RuCo3Si4 (R3) was studied in revPBE, where its net magnetization equals 0.11 Bohr magnetons per atom.

Within DFT-LDA, NiSnV2O8 (C2/m) is found to have a net magnetization of 0.17 Bohr magnetons per atom.